the hcp Ru(0001) / P-3m1 Pt2Al3(11-20) junction (from bottom to top, 12:2 cell coincidence, strain no more than 2.1%, close-packed rows aligned) was studied in LAK + Landauer transport (remark: the same calculation in r2SCAN missed its lab check on sharp joins of pure metals; an idealized interface), where its resistance–area product (RA) equals 2.38 fΩ m², its average electron reflection coefficient, incident from the bottom Ru equals 84.0 %, its mean reflection probability, electrons incident from upper Pt2Al3 equals 44.3 % and its Landauer–Büttiker conductance per unit area equals 0.2690 ×10¹⁵ S/m².
Within transition-state theory with Eckart tunneling on PW6B95-D3(BJ)//ωB97X-D3(BJ), the gas-phase reaction WF6 + HOSiH2OSiH2OH → W(OSiH2OSiH2OH)F5 + HF (path: proton relay through the neighboring OH; second reactant: a molecular model of a pair of neighbouring silanols; surface modeled: silica) (remark: not checked against measurements; the direct proton transfer may be lower) is found to have a log10 of the bimolecular rate constant in cm³/(molecule·s) at 100 °C (high-pressure limit) of -24.2, a log10 of the bimolecular rate constant in cm³/(molecule·s) at 200 °C (high-pressure limit) of -22.7, a log10 of the bimolecular rate constant in cm³/(molecule·s) at 300 °C (high-pressure limit) of -21.7 and a log10 of the bimolecular rate constant in cm³/(molecule·s) at 400 °C (high-pressure limit) of -20.9.